Calculated properties

[DFT-PBEsol] monoclinic BaIrCu(100) surface [#12], 15.9 Å film: electronic density of states near the Fermi level (within about 0.2 eV) = 0.498 states/eV per atom
[r2SCAN+D3(BJ)+SOC] MoVS3Se [Cm], sheet, 1 layer: electronic density of states near the Fermi level (within about 0.2 eV) = 0.541 states/eV per atom